| Compound | Case | Functional | Remark | Peak cross-section of the O K-edge absorption (1st of 2 peaks) [Mb] | Peak cross-section of the O K-edge absorption (2nd of 2 peaks) [Mb] |
|---|---|---|---|---|---|
| amorphous indium zinc oxide with an atomic In:Zn ratio of 1:5 | O atom (neighbours Zn at 2.02 Å (which has 4 O), Zn at 2.04 Å (5 O), Zn at 2.05 Å (4 O), In at 2.20 Å (6 O), Zn at 2.28 Å (5 O)), defect-free, quenched sample 5, 1 eV broadening, energy scale calibrated to ZnO's measured peak | r²SCAN with half a core hole | not checked against measurements; a learned potential made the glass | 0.95 | 1.24 |